r2SCAN+rVV10 gives the reaction O-WF5* + tBuOH → O-WF4(OtBu)* + HF (co-reactant's ligand exchange; following O-H* + WF6 → O-WF5* + HF; the grafted W is bonded to one O of the surface) on α-cristobalite SiO2(101) surface with 4.9 single silanol groups/nm² (1.63 nm² cell) a TS bond length of the new H-F bond of 1.06 Å, a TS bond length of the new W-O bond of 1.96 Å, a TS bond length of the scissile O-H bond of 1.32 Å, a TS bond length of the scissile W-F bond of 2.29 Å and a lower bound on the imaginary barrier frequency ω‡ of 328 cm-1.